Calculated properties

Calculations on the reaction Rh(cod)(Cp)* → Rh(cod)* + (Cp)* on Rh(211) precovered with 7.3 CO per nm² (1.78 nm² cell, cod: 1,5-cyclooctadiene) with RPBE//rev-vdW-DF2 (remark: an adsorbate's ring lies on the surface, and has nearly left its metal; the reactant is unbound in this method, so this means little) yield an activation barrier relative to the adsorbed reactant of 0.52 eV.
Calculations on the decomposition of chemisorbed or physisorbed CHC(C)NH to surface-bound CHC(C)N and H on Co/Si-terminated CoSi$_2$(110) with r2SCAN+rVV10//rev-vdW-DF2 (remark: the same calculation in rev-vdW-DF2 missed its lab check) yield an activation barrier relative to the adsorbed reactant of 1.02 eV.
Calculations on Si$_3$H$_8$* → SiH$_3$SiHSiH$_3$* + H* on the Ni-terminated δ-Ni$_2$Si(100) surface (b < a < c setting) with 5.7 Cl/nm² preadsorbed (A = 1.05 nm²) with RPBE//rev-vdW-DF2 (remark: an adsorbed state may be short-lived; it may split as it lands) yield an activation barrier relative to the adsorbed reactant of 0.71 eV.
With rev-vdW-DF2, we obtain for the surface reaction WCl$_5$_ad → WCl$_4$_ad + Cl_ad on Si-terminated WSi$_2$(112) (tetragonal phase) in the presence of 7.2 coadsorbed H per nm² (A = 1.24 nm²) (remark: this method missed its lab check on clean surfaces' barriers; the layer rearranges into a higher form than its reference, and a lower one may exist; the surface itself rearranges) an activation barrier relative to the adsorbed reactant of 0.54 eV.
Calculations on the reaction Si2Cl6* → 2 SiCl3* on Si-terminated IrSi(011) (axes b < a < c) precovered with 5.1 F per nm² (A = 1.57 nm²) with rev-vdW-DF2 (remark: this method missed its lab check on clean surfaces' barriers; only an estimate, as no saddle converged) yield an activation barrier relative to the adsorbed reactant of 2.46 eV and a transition-state energy relative to the gas-phase reactant of 1.93 eV.
Calculations on the decomposition of chemisorbed or physisorbed CH$_2$CH to surface-bound C$_2$H$_2$ and H on Al/Ru-terminated RuAl(110) with r2SCAN+rVV10//rev-vdW-DF2 (remark: the same calculation in rev-vdW-DF2 missed its lab check; the saddle is mainly another motion than the bond's breaking; the slab's lower magnetic state isn't used) yield an activation barrier relative to the adsorbed reactant of 0.32 eV.
With RPBE//rev-vdW-DF2, we obtain for HCOOH* → HCO* + OH* on PF$_3$-precovered Mo(110) (3.6 PF$_3$/nm²) (A = 1.12 nm²) an activation barrier relative to the adsorbed reactant of 0.19 eV, an E$_a$ of the reverse step, with the products adsorbed apart as the reference of 1.89 eV and a difference in gas-referenced transition-state energy between the covered and clean surfaces (covered − clean) of -0.02 eV.
Calculations on the reaction Ir(acac)(CO)2* → Ir(CH3C(O)CC(CH3)O)(CO)2* + H* on Ir(211) precovered with 7.7 CO per nm² (1.82 nm² cell, acac: acetylacetonate) with r2SCAN+rVV10//rev-vdW-DF2 (remark: the same calculation in rev-vdW-DF2 missed its lab check on clean surfaces' barriers; an adsorbed state may be short-lived; it may split as it lands; the barrier may be far too high, as the path may not begin at the reactant's lowest pose) yield an activation barrier relative to the adsorbed reactant of 0.77 eV.